Computed values

Formula	Space group	Case	Functional	Result
Ca5MgTe5S	Cm	under biaxial strain of -1.5% in the (100) plane	HSE12	theoretical minimum direct energy gap 3.165 eV
CS14	R-3m	-	r2SCAN+rVV10	theoretical minimum direct energy gap 2.730 eV
L21 TiFe2Ga	-	under biaxial strain of -1.5% in the (001) plane	r2SCAN meta-GGA	⟨vF⟩ 2.022 10⁵ m/s; electron spin polarization in an energy window around EF -89.16 %; largest on-site spin moment 0.765 μB; strain-induced change in total energy 21.28 meV/atom; ⟨σ∥⟩ (tension positive) -4.857 GPa
Cu2InSn	Amm2	-	PET-OMat-S (machine-learned potential)	lowest zone-center optical phonon frequency (negative if imaginary) 77.51 cm^-1
Ga7As4Sb3	R3	keeping the In7As4Sb3 lattice	DFT-LDA	theoretical electronic band gap 0.0 eV
PtAu4Zn4	I4/mmm	-	DFT (PBEsol)	enthalpy of formation -0.2 eV/atom
ordered Mg0.25Zn0.25Hg0.5Te	I-42m	under biaxial strain of +2% in the (001) plane	r2SCAN meta-GGA	volume per atom 34 Å3/atom
ordered In0.5Al0.5P0.5As0.5	Pmm2	-	DFT (PBEsol)	longest In bond length in the first coordination shell 2.601 angstrom